Calculated properties

crystal, system, functional, remark, result
bare Ru(0001) substrate, "ordered monolayer of the phosphonic acid C6H7O3P (R-PO(OH)2 → RPO3H* + ½ H2, R = phenyl), molecular coverage 3.97 nm⁻², 2 per periodic cell", optB88-vdW on rev-vdW-DF2 geometries, not checked against measurements, "ΔE_rxn per molecule (vs uncoated surface + gas, negative if favourable) -2.63 eV"
bare Cu(111) substrate, "ordered monolayer of the carboxylic acid C3H6O2 (R-COOH → RCOO* + ½ H2, R = ethyl), molecular coverage 3.64 nm⁻², 1 per periodic cell", BEEF-vdW on rev-vdW-DF2 geometries, not checked against measurements, "ΔE_rxn per molecule (vs uncoated surface + gas, negative if favourable) -0.46 eV; bare-substrate work function 4.98 eV"
bare Mo(110) substrate, "ordered monolayer of the thiol C12H10S (R-SH → RS* + ½ H2, R = biphenyl-4-yl), molecular coverage 4.77 nm⁻², 2 per periodic cell", r2SCAN+rVV10 on rev-vdW-DF2 geometries, not checked against measurements, "ΔE_rxn per molecule (vs uncoated surface + gas, negative if favourable) -3.40 eV; bare-substrate work function 4.76 eV"
pristine α-Al2O3(0001), "ordered monolayer of the carboxylic acid C13H26O2 (R-COOH → RCOO* + H*, R = dodecyl, H* on a surface anion), molecular coverage 3.41 nm⁻², 2 per periodic cell", BEEF-vdW on rev-vdW-DF2 geometries, not checked against measurements, "ΔE_rxn per molecule (vs uncoated surface + gas, negative if favourable) -2.99 eV"
clean monoclinic HfO2(001), "ordered monolayer of the phosphonic acid C4H11O3P (R-PO(OH)2 → RPO3H* + H*, R = butyl, H* on a surface anion), molecular coverage 2.53 nm⁻², 2 per periodic cell", r2SCAN+rVV10 on rev-vdW-DF2 geometries, "not checked against measurements; protons moved, so the layer isn't quite the equation's product; includes a rearrangement of the surface", "ΔE_rxn per molecule (vs uncoated surface + gas, negative if favourable) -4.55 eV"
bare TiN(100), "ordered monolayer of the thiol C2H6S (R-SH → RS* + ½ H2, R = ethyl), 3.2 molecules per nm², 2 per cell", r2SCAN+rVV10 on rev-vdW-DF2 geometries, not checked against measurements, "ΔE_rxn per molecule (vs uncoated surface + gas, negative if favourable) -1.40 eV; bare-substrate work function 2.79 eV"
bare W(110), "ordered monolayer of the carboxylic acid C11H5F17O2 (R-COOH → RCOO* + ½ H2, R = 1H,1H,2H,2H-perfluorodecyl), 3.54 molecules per nm², 1 per cell", rev-vdW-DF2, "not checked against measurements; a carboxylate has bent over, and binds through its carbon too", "ΔE_rxn per molecule (vs uncoated surface + gas, negative if favourable) -2.84 eV; area-normalized reaction energy with respect to the uncoated substrate and the vapor (negative values favorable) -10.0 eV/nm²"
pristine anatase TiO2(101), "ordered monolayer of the alcohol C8H18O (R-OH → RO* + H*, R = octyl, H* on a surface anion), molecular coverage 5.17 nm⁻², 2 per periodic cell", r2SCAN+rVV10 on rev-vdW-DF2 geometries, "not checked against measurements; protons moved, so the layer isn't quite the equation's product", "ΔE_rxn per molecule (vs uncoated surface + gas, negative if favourable) -1.66 eV"
bare Cu2O(111), "ordered monolayer of the thiol C11H24OS (R-SH → RS* + H*, R = 11-hydroxyundecyl, H* on a surface anion), 4.84 molecules per nm², 3 per cell", BEEF-vdW on rev-vdW-DF2 geometries, "not checked against measurements; a non-stoichiometric surface may be more stable; the molecules pull a cation off the surface, and may etch it", "ΔE_rxn per molecule (vs uncoated surface + gas, negative if favourable) -2.21 eV"